Computed values

| Formula | Space group | Case | Theory | Remark | Result |
|---|---|---|---|---|---|
| Na2MnNiO4 | P2/m | neutral Mn vacancy, 32-atom cell, from the pure elements | TM | doubtful: it includes the strain energy of another functional's geometry | defect formation enthalpy ΔHf 5.00 eV |
| CrMo2CN2(11-20) slab | P-6m2, No. 187 | d_slab = 5.6 Å | PBEsol+DMFT | - | largest long-lived d-shell local moment in the paramagnetic state 0.894 μ_B; largest instantaneous d-electron local moment 2.154 μ_B; quasiparticle mass enhancement 1.408 |
| Ni8ZnSi2(001) slab | Immm, No. 71 | d_slab = 10.6 Å | DFT-PBEsol | - | surface energy 2.58 J m⁻² |
| La3Ru2Cu4(001) slab | C2/m, No. 12 | d_slab = 8.0 Å | optB88-vdW | - | calculated bandgap 0.00 eV |
| Co5Cu7 | Cmmm, No. 65 | - | DFT-r2SCAN | - | enthalpy of formation 0.12 eV atom⁻¹ |
| Sn2Zr3Se8 | C2/m, No. 12 | - | HISS | - | calculated minimum direct band gap 1.708 eV; directional harmonic mean hole mass ⟨1/mh*⟩⁻¹ 0.488 m0 |
| WTiMo2Se8 | Imm2, No. 44 | neutral antisite molybdenum on the selenium sublattice (MoSe) (site 4 of 4), vs. pure elements, 24 atoms/cell | rVV10 | - | defect formation enthalpy ΔHf 3.43 eV |
| HgZn3Te4(010) slab | Cm, No. 8 | d_slab = 8.7 Å | DFT-HSE06 | - | calculated minimum direct band gap 2.169 eV |